| Compound | System | Functional | Mean internal parameter u |
|---|---|---|---|
| w-Zn0.67Mg0.33O with 4.17% Hf and 4.17% compensating vacancies on the cation sublattice | fully relaxed, single Zn28Mg16Hf2O48 SQS | r2SCAN+rVV10 | 0.4108 |